With r2SCAN meta-GGA, we obtain for MoIr2Si3 (Pmc21) an absorption of a small sphere in water (400 to 700 nm) of 13 μm²/μm³ and an absorption of a small sphere in water (700 to 1350 nm) of 7.1 μm²/μm³.
With r2SCAN shifted to the HSE06 gap, we obtain for ScTaO4 (P21/c) a refractive index at long wavelengths of 2.12, an electronic permittivity of 4.48, a refractive index at 589 nm of 2.17, a birefringence at long wavelengths of 0.126, a birefringence at 589 nm of 0.133 and a Abbe number of 30.
Calculations on intermetallic La4Zn2InAl (R-3m) with r2SCAN meta-GGA yield a bulk modulus of 48 GPa.
With r2SCAN meta-GGA, we obtain for the 119Sn Mössbauer spectrum of intermetallic Pd6Pt2Sn (C2/m) an isomer shift against CaSnO3 or SnO2 (Sn) of 1.30 mm/s, a quadrupole splitting (Sn) of 0.12 mm/s, a field gradient Vzz (Sn) of -1.36 ×10²¹ V/m² and a field gradient's asymmetry (Sn) of 0.72.
Calculations on intermetallic Y4PtGa3 (Imm2) with r2SCAN meta-GGA yield a bulk modulus of 80 GPa.
Calculations on calcium gold zinc silicide (Ca2AuZn4Si3) (P-4m2) with r2SCAN meta-GGA yield a formation energy of -0.4 eV/atom.
Calculations on CaZrIr2Al (I-4m2) with r2SCAN meta-GGA yield an absorption of a small sphere in water (400 to 700 nm) of 14 μm²/μm³ and an absorption of a small sphere in water (700 to 1350 nm) of 6.8 μm²/μm³.
Calculations on intermetallic Hf3RhPd2Al3 (P-62m) with r2SCAN meta-GGA yield a states at the Fermi level of 0.62 per eV per atom.
With r2SCAN meta-GGA, we obtain for intermetallic La5Pt4AuAl15 (I4mm) a plasma frequency of 3.82 eV, a rms Fermi velocity of 5.08 ×10⁵ m/s, a resistivity times mean free path of 18.0 ×10⁻¹⁶ Ω m², a lowest plasma frequency of 2.81 eV, a highest plasma frequency of 4.24 eV and a resistivity times mean free path along best axis of 15.1 ×10⁻¹⁶ Ω m².
With r2SCAN+rVV10, we obtain for C17H19ClN2O3 (C2) a distance to the next valence band of 0.13 eV.
With r2SCAN meta-GGA, we obtain for iridium platinum silicide (IrPtSi4) (I4_1/amd) (remark: metallic, and in good metals electrons carry most of the heat) a bulk over shear modulus of 4.89, a longitudinal sound speed of 5.14 km/s, a transverse sound speed of 2.06 km/s, a mean sound speed of 2.33 km/s, a Debye temperature of 278 K and a minimum lattice thermal conductivity of 0.83 W/(m K).
With r2SCAN+rVV10, we obtain for BaAs2S4 (Cc) a formation energy of -0.8 eV/atom.